DFT results

Formula, Space group, Case, Theory, Result
ordered GeS0.5Se1.5, C2, "ε_[001] = +1.6%, uniaxial", GGA-PBE, static dielectric constant 9.7
BaCaHf2O6, P4/mmm, -, MACE-MPA-0 (machine-learned potential), lowest optical phonon at the zone centre (negative if imaginary) -132.1 cm⁻¹
ZnCd3Te4, P-43m, -, WC, bulk modulus 45 GPa
Pb2HgSn2Te5, P4mm, -, LDA, density of states within about 0.2 eV of the Fermi level 0.322 states/eV per atom
LaRu3Si2, P6/mmm, -, r²SCAN, formation energy -0.67 eV/atom
ScTaO4, Cmmm, -, MACE-MPA-0 (machine-learned potential), shear modulus (Hill average) 89.83 GPa; Young's modulus (Hill average) 232.4 GPa
lead hafnate (PbHfO3), P4mm, -, GGA-PBE, energy relative to the Pm-3m structure -27.59 meV/atom
GeN4SiSn, Cm, biaxially strained by +1% in the (001) plane, GGA-PBEsol, longest distance from N to its first shell of neighbours 2.146 Å; strain normal to the (001) plane -0.372 %
AgBaCuO5Y, P4mm, "ε_biax = +1% in the (001) plane, all other strains zero", SCAN, spin polarisation near the Fermi level -22.69 %; largest spin moment on one atom 0.344 μB
AsIn6P5, P3m1, -, GGA-PBEsol, volume 25.8 Å³/atom
Cr2GeSiTe6, R3, -, rVV10, formation energy -0.11 eV/atom
Ga4N3P, P-43m, -, GGA-PBEsol, shear modulus (Hill average) 80.83 GPa; Young's modulus (Hill average) 204.9 GPa; elastic constant C11 216.9 GPa; elastic constant C12 111.8 GPa; elastic constant C44 107.9 GPa; Poisson's ratio (Hill average) 0.268